DFT results

Q: What does r2SCAN shifted to the HSE06 gap give for triclinic Na₆PdF₁₂ [No. 2]?
A: The refractive index at 589 nm (at 40° from c) is 1.52, the refractive index at 589 nm (at 43° from a) is 1.68 and the refractive index at 589 nm (at 36° from b) is 3.30.

Task: estimate the r2SCAN result for hexagonal La₄NS₃Cl₃ [No. 186].
Answer: electron mass (in the ab plane) 10 m_e and electron mass (along c) 2.2 m_e

Q: What does r2SCAN give for tetragonal HfFeGe₂ [No. 129]?
A: The formation energy is -0.41 eV/atom.

Q: What does r2SCAN give for Sc2Ni3RhSi4 [P-4m2]?
A: The electrons per atom (filled shells, Si 3p) is 3.0 and the band centre from the Fermi level (filled shells, Si 3p) is -4.10 eV.

Q: What does r2SCAN give for tetragonal BiRhRuO₆ [No. 102]?
A: The largest spin moment within a sphere is 1.04 μB and the best other order less best altermagnet is -17 meV per magnetic atom.

Q: What does r2SCAN give for tetragonal Gd₂Zn₂SbAsO₂ [No. 99]?
A: The electron mass (in the ab plane) is 0.20 m_e and the electron mass (along c) is 1.9 m_e.

Q: What does r2SCAN+U give for trigonal LiSrPuBr₆ [No. 163]?
A: The net magnetic moment is 0.56 μB/atom.

Task: estimate the r2SCAN+rVV10 result for monoclinic KNI [No. 14].
Answer: formation energy -1.10 eV/atom

Q: What does r2SCAN give for the Mössbauer hyperfine parameters of 155Gd in cubic LiGdPt₄ [No. 216]?
A: The isomer shift against a source in SmPd3 (Gd) is 0.42 mm/s and the quadrupole coupling (Gd) is 0.00 mm/s.

Q: What does r2SCAN give for orthorhombic YPd₂In₅ [No. 71]?
A: The shear modulus is 27.1 GPa, the Young's modulus is 73.5 GPa, the Poisson ratio is 0.36, the density is 8.19 g/cm³, the hydrostatic bulk modulus is 84.1 GPa and the universal anisotropy index is 0.12.

Task: estimate the r2SCAN result for Sc2MgZr2 [P-3m1].
Answer: wavelength (dip in reflectance) 600 nm and reflectance (dip in reflectance) 56 %

Task: estimate the r2SCAN+U result for cubic perovskite KUO₃.
Answer: field gradient Vzz (K) 0.00 ×10²¹ V/m², field gradient Vzz (U) 0.00 ×10²¹ V/m², field gradient Vzz (O) 1.38 ×10²¹ V/m², field gradient's asymmetry (O) 0.00, quadrupole coupling size (O) 0.855 MHz and highest NQR line (O) 0.257 MHz